Crystal & Space group & Case & Theory & Density of states within about 0.2 eV of the Fermi level [states/eV per atom] \\
\hline
D022 VNi3 & I4/mmm & (100) surface, 7.0 Å film & DFT (PBEsol) & 1.214 \\